First-principles data

| Compound | Symmetry | Functional | Result |
|---|---|---|---|
| C14H10N2O6V | P-1, no. 2 | r²SCAN+rVV10 | 2p orbital population per N atom (occupied states) 3.4; mean energy of the filled nitrogen 2p states measured from the valence band edge -5.17 eV; 1s orbital population per H atom (occupied states) 0.6; mean energy of the filled hydrogen 1s states measured from the valence band edge -6.77 eV; 3d orbital population per V atom (occupied states) 3.1; mean energy of the filled vanadium 3d states measured from the valence band edge -3.11 eV |
| Y2Ir2Zn intermetallic | C2/c, no. 15 | DFT (r2SCAN) | K_0 115 GPa |
| CaLa2Pd9 intermetallic | R-3m, no. 166 | DFT (r2SCAN) | bare Drude plasma energy 2.72 eV; lowest principal unscreened plasma frequency 1.49 eV; ħω of the lowest plasmon 9.36 eV; plasmonic figure of merit −ε′/ε″ at 633 nm 0.17; total solar absorptance of an opaque surface 43 %; T_lum (film thickness 10 nm) 26 % |
| Sr8CoMn2N8 (strontium cobalt manganese nitride) | C2/m, no. 12 | DFT (r2SCAN) | unsigned quadrupole coupling constant (QCC) of Mn 16.9 MHz; highest ν_NQR(Mn) 5.08 MHz |
| Ba3Pd2Sn3 intermetallic | Cmcm, no. 63 | DFT (r2SCAN) | CIELAB lightness 73; a* coordinate in CIELAB color space 2; b* 0.00; C* 2 |
| LaPd15Bi4 intermetallic | P4/mmm, no. 123 | DFT (r2SCAN) | plasma frequency ω_p 2.95 eV; rms Fermi velocity ⟨v_F²⟩^(1/2) 3.27 ×10⁵ m/s; ρλ 21.3 ×10⁻¹⁶ Ω m²; minimum plasma frequency 1.58 eV; maximum Drude plasma frequency 3.43 eV; ρ_0λ along the best axis 15.9 ×10⁻¹⁶ Ω m² |
| ScAuSb2 (scandium gold antimonide) | Cm, no. 8 | DFT (r2SCAN) | NN Au–Sb separation 2.83 Å; NN Sc–Au separation 2.92 Å |
| Rb2B2S5 | Pnma | r²SCAN+rVV10 | 4p orbital population per Rb atom (occupied states) 6.0; mean energy of the filled rubidium 4p states measured from the valence band edge -9.97 eV; 2p orbital population per B atom (occupied states) 2.3; 3p orbital population per S atom (occupied states) 4.5; mean energy of the filled sulfur 3p states measured from the valence band edge -2.45 eV |
| Sr2Ca2Zn3Si5 (strontium calcium zinc silicide) | P-6m2, no. 187 | DFT (r2SCAN) | unsigned quadrupole coupling constant (QCC) of Ca 0.185 MHz; highest ν_NQR(Ca) 0.040 MHz |
| Ba4Br2Te3 | C2/m, no. 12 | r²SCAN+rVV10 | electron effective mass along [010] 0.32 m0; electron effective mass m_e* at 2° from a 0.59 m0; electron effective mass at 2° from the normal to the ab plane 18 m0 |
| Cs2F6IRb | P-1, no. 2 | DFT (r2SCAN) | 2p orbital population per F atom (occupied states) 5.6; mean energy of the filled fluorine 2p states measured from the valence band edge -2.62 eV |
| CoCmO3 | R-3c, no. 167 | hybrid DFT (HSE06) | largest absolute local magnetic moment on Cm (within atomic spheres) 6.42 Bohr magnetons |
| C2H8I2N4S2 | C2/c | r²SCAN+rVV10 | NN H–N separation 1.01 Å; NN C–N separation 1.32 Å; NN C–S separation 1.73 Å; NN S–I separation 2.64 Å; NN H–I separation 2.83 Å |
| PdNpBr6 (palladium neptunium bromide) | C2/m, no. 12 | r²SCAN+rVV10 | volume per atom 31.2 Å3/atom |
| ZrInBi intermetallic | I4/mmm, no. 139 | r²SCAN+rVV10 | modulus of rigidity (G) 25.6 GPa; tensile modulus 68.8 GPa; Poisson's ratio (μ) 0.35; crystal density 9.00 g/cm3; bulk modulus −V(∂P/∂V) 73.8 GPa; elastic anisotropy (universal index) 4.8 |
| Cs3TcF7 (cesium technetium fluoride) | P4/mbm, no. 127 | r²SCAN shifted to the HSE06 gap | refractive index at 589 nm (E ⊥ c) 1.56; index of refraction for c-polarized light (589 nm) 1.57 |